Computed values

Compound	Space group	Case	Method	Result	expt.
ZnRhIO6	P312, No. 149	-	r2SCAN	calculated least direct gap 1.26 eV	-
Cs2KYCl6	Fm-3m, No. 225	-	r²SCAN0	calculated least direct gap 7.64 eV; density 2.89 g/cm³; energy above competing phases 9 meV/atom	-
Y3PS3	R3c, No. 161	-	HSE06	calculated least direct gap 1.59 eV	-
LuAlO3	C2/c	-	HSE06	calculated least direct gap 5.51 eV; density 6.76 g/cm³; energy above competing phases 96 meV/atom	LuAlO3 (perovskite, Pnma): density = 8.34 g/cm³ (single crystal)
Tl2CaF4	Pbam, No. 55	-	HSE06	calculated least direct gap 3.28 eV	-
Li6Hg2S5	C2/m, No. 12	-	HSE06	calculated least direct gap 3.63 eV	-
1:2 ordered perovskite Ba3CaNb2O9	-	-	HSE06	calculated least direct gap 4.43 eV	-
LaI2Br	P-1, No. 2	no spin	r²SCAN+rVV10	calculated least direct gap 2.73 eV	-
Zr2TiVO8	I-42m	-	HSE06	calculated least direct gap 2.14 eV	-
Ba3Nb6Si4O26	P-62m, No. 189	-	r2SCAN	calculated least direct gap 2.92 eV	-
BaAu2ThO4	C2/m	-	HSE06	calculated least direct gap 3.89 eV; density 8.32 g/cm³	-
TaCoOsGe	F-43m, No. 216	-	r2SCAN	calculated least direct gap 0.70 eV	-